Computed values

G-La2Si2O7 (P21/c)
functional: r2SCAN+rVV10
E_f: -3.5 eV atom⁻¹

AgZnGaS3 (silver zinc gallium sulfide) (Cm, #8)
functional: HSE06+D3
E_f: -0.7 eV atom⁻¹

BiCoO(AsO4) (P-1, #2)
functional: r2SCAN+U
E_f: -1.5 eV atom⁻¹

intermetallic Sc3CoIn2 (P4/mmm, #123)
functional: r2SCAN meta-GGA
E_f: -0.5 eV atom⁻¹

MnRh6Zn5 (Cmmm)
functional: r2SCAN meta-GGA
E_f: -0.4 eV atom⁻¹

Ag40GaSb7S32 (Cm, #8)
functional: r2SCANh
E_f: -0.2 eV atom⁻¹

intermetallic FeCo5 (P-3m1, #164)
functional: revTPSS
E_f: 0.0 eV atom⁻¹

CaCu6As2 (calcium copper arsenide) (P4/mmm, #123)
functional: r2SCAN meta-GGA
E_f: -0.3 eV atom⁻¹